First-principles data

## gas-phase reaction between SiH₄ and SiH₂ yielding the insertion product Si₂H₆
ωB97X-D3(BJ) results
Hirshfeld charge on the Si at the reaction site in the product: 0.20 e